Computed values

Q: What does r²SCAN+rVV10 give for SrTb2S4 (strontium terbium sulfide) [Pnma]?
A: The bulk modulus is 60 GPa.

Task: estimate the r2SCAN result for AlHf7N8 (aluminum hafnium nitride) [P3m1].
Answer: bulk modulus 262 GPa

Task: estimate the r²SCAN+U result for CuB2O4 [P42/mnm].
Answer: bulk modulus 213 GPa

Q: What does r2SCAN give for KNa2Pb3Mg3In3Se12 [P2/m]?
A: The bulk modulus is 51 GPa.

Task: estimate the r2SCAN result for Ca3Sb2 (calcium antimonide) [Pnma].
Answer: bulk modulus 38 GPa

Task: estimate the r²SCAN+rVV10 result for Cs3Rb5(SH)4I4 [R3m].
Answer: bulk modulus 11 GPa

Task: estimate the r²SCAN+rVV10 result for RbTiO(NO3)3 [P21].
Answer: bulk modulus 19 GPa

Task: estimate the r²SCAN+U result for SmCuO3 (samarium copper oxide) [R-3c].
Answer: bulk modulus 186 GPa

Q: What does r²SCAN+U give for wolframite-type iron orthoniobate?
A: The bulk modulus is 202 GPa.

Task: estimate the r²SCAN+rVV10 result for CaPb4Se5 [I4/m].
Answer: bulk modulus 54 GPa

Q: What does r2SCAN give for SrLu3GaSiO9 [P21/c]?
A: The bulk modulus is 134 GPa.

Task: estimate the r²SCAN+rVV10 result for Ca4Sb2S [I-42d].
Answer: bulk modulus 41 GPa